tetragonal MnAuLi in No. 107, spins up-up-down; PBEsol; ⟨dNN⟩: 2.678 Å
Sc8AlInBi2N4 in Imm2, +3% biaxial strain in the (001) plane, other dimensions held; r2SCAN; ⟨dNN⟩: 2.474 Å; shortest In–neighbor distance in the first coordination shell: 3.183 Å; maximum first-shell bond length around indium: 3.421 Å
hexagonal HoFe₃Au₂ in No. 191, on the lattice of HoFe3Cu2; PBEsol; ⟨dNN⟩: 2.494 Å; average distance from the Au site to its 12 nearest neighbors: 2.629 Å
4H-ZnS in No. 186, +2% uniaxial strain along [0001], other dimensions held; PBEsol; ⟨dNN⟩: 2.333 Å; shortest Zn–neighbor distance in the first coordination shell: 2.332 Å; maximum first-shell bond length around zinc: 2.350 Å
tetragonal ZrSe₂ in No. 129, on the lattice of PuSe2; PBEsol; ⟨dNN⟩: 2.887 Å; average distance from the Zr site to its 9 nearest neighbors: 2.946 Å
trigonal VSeTe in No. 164, on the lattice of MoSeTe; r²SCAN+D3(BJ); ⟨dNN⟩: 2.591 Å; average distance from the V site to its 6 nearest neighbors: 2.591 Å
trigonal Ti₂Nb₃CrN₆ in No. 156, on the lattice of Hf2Nb3CrN6; PBEsol; ⟨dNN⟩: 2.158 Å; average distance from the Ti site to its 6 nearest neighbors: 2.164 Å
tetragonal La₄Al₂O in No. 139, on the lattice of La4In2O; r2SCAN; ⟨dNN⟩: 2.877 Å; average distance from the Al site to its 9 nearest neighbors: 3.463 Å